First-principles data

Calculations on an Al dangling bond (backed by three N) with added O near the interface of Si3N4 on the polar faces of Al0.25Ga0.75N (0.7 Å into the Al0.25Ga0.75N from interface 1, the metal face, (0001), of Al0.25Ga0.75N against Si3N4) with HISS (remark: one site in one model; the site was built around H, so may be tight; a lower structure may be missing; the passivant also bonds to other atoms; the defect moves or rebonds away from this site; not checked against measurements) yield a passivation reaction energy relative to O2 molecules, with the Fermi level at Al0.25Ga0.75N midgap (negative if exothermic) of -4.89 eV and a passivation reaction energy (negative if exothermic) from H2O, releasing H2 (Fermi level at mid-gap of Al0.25Ga0.75N) of -2.13 eV.